Compound; Case; Functional; Remark; ¹¹⁵In quadrupole coupling C_Q (eQV_zz/h) [MHz]; EFG asymmetry parameter η
low-density non-crystalline InGaZnO₄ (mass density 4.75 g/cm³); "In atom (bonded to 5 O; 3.10 Å from the defect) at interstitial H (charge -1; as H on metal; nearest metals Zn at 1.6 Å, In at 2.5 Å, Zn at 2.7 Å, Zn at 3.0 Å and In at 3.1 Å)"; DFT (r2SCAN); "such values missed their lab check, which had only other elements; a learned potential made the glass; usually not the lowest form at this charge; includes a lasting rearrangement of the glass"; -150; 0.42